Calculated properties

Ag$_2$In$_2$SeS$_3$ [#5], (110)-oriented surface, Ag-terminated, with S beneath, from the bulk band edges
functional: r2SCAN+rVV10
electron affinity: 4.94 eV

Y$_5$Ru$_2$ [#15], (110)-oriented surface, Y-terminated, with Ru beneath
functional: r2SCAN
surface energy: 1.22 J/m2

CuAu-ordered In$_{0.5}$Ga$_{0.5}$P, indium vacancy (V$_\text{In}$)
functional: HSE06
transition level above valence band (+3/+1): 0.43 eV
transition level below conduction band (+3/+1): 1.33 eV
transition level above valence band (+1/-2): 1.03 eV
transition level below conduction band (+1/-2): 0.73 eV
transition level above valence band (-2/-3): 1.11 eV
transition level below conduction band (-2/-3): 0.65 eV

BaW$_2$O$_6$ [#12], (11$\bar{1}$)-oriented surface, terminated by 2 O, with W beneath, from the bulk band edges
functional: HSE06
electron affinity: 3.22 eV

HfZr2N [Cmc21], (021) surface, ending in half a plane of Zr over Zr and Zr
functional: r2SCAN
work function: 3.27 eV

Be$_2$PN$_3$ [#36], lithium at the beryllium position (Li$_\text{Be}$), optimal growth conditions for forming the defect
functional: r2SCAN with HSE06 band edges
remark: further charges may be stable
formation energy with Fermi level at valence band top (charge 0): 2.51 eV
formation energy with Fermi level at valence band top (charge -1): 3.88 eV

CuInGeSe4 [I-4], Se vacancy
functional: r2SCAN+rVV10 with HSE06 band edges
transition level above valence band (+2/0): 0.11 eV
transition level below conduction band (+2/0): 1.63 eV
transition level above valence band (0/-1): 1.41 eV
transition level below conduction band (0/-1): 0.33 eV
transition level above valence band (-1/-2): 1.52 eV
transition level below conduction band (-1/-2): 0.22 eV

Ba$_2$SrTeO$_6$ [#148]
functional: r2SCAN
formation energy: -2.56 eV/atom

m-ZrO$_2$, fluorine at the oxygen position neighboring chlorine at the oxygen position (F$_\text{O}$–Cl$_\text{O}$)
functional: PBE0
binding energy (positive if they attract) (Cl_O(+1) + F_O(+1) → Cl_O–F_O(+2)): 0.03 eV
binding energy (positive if they attract) (Cl_O(0) + F_O(+1) → Cl_O–F_O(+1)): 0.19 eV
binding energy (positive if they attract) (Cl_O(0) + F_O(0) → Cl_O–F_O(0)): 0.37 eV

Sr2AlNbO6 [Fm-3m], O vacancy
functional: HSE06
transition level above valence band (+2/+1): 3.24 eV
transition level below conduction band (+2/+1): 1.28 eV
transition level above valence band (+1/0): 3.90 eV
transition level below conduction band (+1/0): 0.61 eV
transition level above valence band (0/-1): 4.10 eV
transition level below conduction band (0/-1): 0.41 eV

Ruddlesden-Popper Sr$_2$TiO$_4$ [#139]
functional: r2SCAN
energy above hull: 0.0 meV/atom
cohesive energy: 6.15 eV/atom
density: 5.01 g/cm³
experimental value: density = 4.7 g/cm³

ZnO0.938Te0.062 [P63mc], random alloy
functional: r2SCAN
mean nearest neighbour distances (Zn–O): 1.99 Å
mean nearest neighbour distances (Zn–Te): 2.49 Å

HoRu₂SiC [Cmcm, No. 63], (112) face, terminated by Ru over Si
functional: r2SCAN
work function: 4.17 eV

CrB-type NbB [Cmcm], B migration by the vacancy mechanism, path: the easiest
functional: r2SCAN on a learned potential's paths
migration barrier: 1.61 eV

wolframite InNbO$_4$, nitrogen at the oxygen position (N$_\text{O}$), Wyckoff site 4g, x = 0.29, y = 0.4, z = 0.06, growth conditions minimizing the defect's E$_{form}$
functional: r2SCAN with HSE06 band edges
formation energy with Fermi level at valence band top (charge +3): -2.11 eV
formation energy with Fermi level at valence band top (charge +2): -0.95 eV
formation energy with Fermi level at valence band top (charge 0): 2.71 eV
formation energy with Fermi level at valence band top (charge -1): 4.84 eV

CaMg(AsO4)F [C2/c], interstitial H, in the growth that favours it most
functional: r2SCAN with HSE06 band edges
formation energy with Fermi level in mid gap: 0.83 eV

Ta$_5$N$_6$ [#193], single silicon impurity atom
functional: r2SCAN
remark: it replaces Ta
heat of solution at saturation: 1.95 eV
change of volume: -4.9 Å³ per solute atom

SmOF [R-3m], Mg on Sm's site
functional: r2SCAN with HSE06 band edges
remark: further charges may be stable; 4f levels left out
transition level above valence band (0/-1): 1.42 eV
transition level below conduction band (0/-1): 4.82 eV

alpha-Al$_2$O$_3$, oxygen interstitial neighboring gallium at the aluminum position (O$_\text{i}$–Ga$_\text{Al}$)
functional: HSE06
transition level above valence band (+1/0): 1.34 eV
transition level below conduction band (+1/0): 6.76 eV
transition level above valence band (0/-2): 4.17 eV
transition level below conduction band (0/-2): 3.94 eV

TiTaGe$_2$Sb$_2$ [#99], (100)-oriented surface, TaGeSb-terminated, with TiGeSb beneath
functional: r2SCAN
work function: 4.44 eV

LuY$_3$O$_6$ [#5], nitrogen at the oxygen position (N$_\text{O}$), multiplicity 4, Wyckoff letter c, fractional position 0.14, 0.38, 0.26
functional: r2SCAN with HSE06 band edges
remark: further charges may be stable
transition level above valence band (+3/+2): 1.09 eV
transition level below conduction band (+3/+2): 4.50 eV
transition level above valence band (+2/0): 1.58 eV
transition level below conduction band (+2/0): 4.01 eV
transition level above valence band (0/-1): 2.41 eV
transition level below conduction band (0/-1): 3.18 eV

YGaO3 [C2/c], (001) surface, ending in O over O and O, from the bulk band edges
functional: r2SCAN
ionization potential: 6.26 eV

Sr$_2$VN$_3$ [#15], (001)-oriented surface, N-terminated, with Sr beneath, from the bulk band edges
functional: r2SCAN
ionization potential: 4.12 eV

Tl$_5$Se$_2$I [#140], (112)-oriented surface, terminated by half a plane of Tl, with Tl beneath, from the bulk band edges
functional: HSE06
electron affinity: 3.00 eV